Computed values

compound  symmetry  system  method  zero-phonon line (ZPL) for hole capture at q = -1 [eV]  relaxation energy for hole capture in charge state -1 [eV]  ⟨ħω⟩ (h⁺ capture, initial q = -1) [meV]  Huang–Rhys factor S (lower bound, hole capture, q = -1)  classical barrier ΔEb for non-radiative hole capture in the -1 charge state [eV]  emission maximum assuming radiative hole capture by a center of charge -1 [eV]
aluminum thiophosphate  No. 112  substitutional chlorine on the sulfur site  r2SCAN+rVV10 with HSE06 band edges  2.01  0.73  35  20.8  0.57  1.29